Simulation summary

Formula  System  Functional  Bonded O–H distance [angstrom]  Bonded O–Si distance [angstrom]  Surface–adsorbate O–Ga bond length [angstrom]  H-to-acceptor separation in the H bond donated to oxygen [angstrom]
α-quartz SiO2(10-10) with 7.6 vicinal silanols per nm²  surface O atom (bonded to H and Si, and to Ga of the adsorbate; donating an H bond to O; level with the adsorbate-free surface's top heavy atom) beside intact adsorbed GaMe3, adsorption density 0.76 nm⁻²  r2SCAN+rVV10  1.00  1.63  2.18  1.61